Calculated properties

amorphous InZnO_x (In/Zn = 5/1), In atom (bonded to 5 O; to 6 O without the defect; 2.45 Å from the defect) at an O vacancy (charge 0; the missing O was bonded to 3 In; nearest metals In at 1.9 Å, In at 2.5 Å, In at 2.5 Å, In at 3.1 Å and In at 3.3 Å) by r2SCAN meta-GGA (remark: not checked against measurements; a learned potential made the glass; it may ionize in a larger cell; with the core hole its sign may differ) → initial-state In 1s core-level binding energy shift relative to the In average in the defect-free film -0.20 eV, initial-state chemical shift of the In 1s XPS binding energy from the same atom's defect-free value 0.26 eV